| formula | symmetry | theory | remark | result |
|---|---|---|---|---|
| Gd3SbO7 | Cmcm | r2SCAN meta-GGA | the magnetic order is undecided | net magnetic moment 0.00 μB per atom |
| Heusler Fe2TiSn | - | r2SCAN meta-GGA | - | net magnetic moment 0.00 μB per atom |
| Tb3FeB7 | Cmcm | r2SCAN meta-GGA | 4f moments left out | net magnetic moment 0.05 μB per atom |
| CeTe2I2 | C2/m | r2SCAN+rVV10 | - | formation energy -1.10 eV per atom |
| Ge(TeO3)2 | P21/c | r2SCAN meta-GGA | - | calculated band gap 4.48 eV |
| Li2Cu2MgSi4O12 | P-1 | r2SCAN+U | - | shear modulus 58 GPa; Young's modulus 144 GPa |
| Ba2Mg3Si4 | C2/m | r2SCAN, with independent particles | - | film's extinction coefficient k at 365 nm 2.72; film's refractive index n at 365 nm 2.84 |
| Ca2NbO4 (011) surface | Pbam | r2SCAN meta-GGA | - | surface energy 0.96 J/m² |
| chalcopyrite zinc silicon phosphide | - | r2SCAN+rVV10 | - | net magnetic moment 0.00 μB per atom |
| Rh3Cu | I4/mmm | r2SCAN meta-GGA | - | bulk modulus 249 GPa |
| CoP2O6 | C2/c | r2SCAN+U | - | free path beyond which half of the heat is carried at 300 K by the Boltzmann equation in r2SCAN+U 5.8 nm; share of the heat-carrying phonons' scattering that is by four-phonon collisions at 300 K by the Boltzmann equation in r2SCAN+U 32.1 % |
| K2ZnS2 | Ibam | HSE06 hybrid DFT | - | net magnetic moment 0.00 μB per atom |
| CaCuIn5 | P4/mmm | r2SCAN meta-GGA | - | formation energy -0.25 eV per atom |
| Ni3(PO4)2 | Cmce | Meep, on r2SCAN+U with the gap of HSE06 | - | wire-grid extinction ratio at 193 nm 8.9 dB; wire-grid transmittance at 193 nm 56 % |
| CuGaGeS4 (101) surface | I-4 | r2SCAN meta-GGA | - | surface energy 0.55 J/m² |
| Hf2Zr3N4 (10-14) surface | P-3m1 | r2SCAN meta-GGA | - | surface energy 1.80 J/m² |